Computed values

hexagonal WSi2 [P6222], (0001) surface, 11.1 Å film
functional: PET-OMat-S (machine-learned potential)
surface energy: 1.62 J/m²

ordered GaP0.5As0.25Sb0.25 [R3m, No. 160]
functional: DFT-r2SCAN
computed gap between filled and empty levels: 0.129 eV

rock-salt HfN
functional: DFT-PBE
density of states within about 0.4 eV of the Fermi level: 0.283 states/eV per atom

Ni3Te2(001) surface [P21/m, No. 11], 15.2 Å film
functional: WC
work function: 4.45 eV